Computed values

The Fe_Sc defect in ScAl2N3 [P6_3mc, hexagonal] (1 in 6) was studied in DFT (PBEsol), where its energy of substitution equals 3.8 eV.
Within MACE-MPA-0 (machine-learned potential), Ba substituting for Sr in SrTl [P4/mmm] (under +2.4% of biaxial strain in the (001) plane, 1 in 16) is found to have an energy of substitution of 0.1 eV.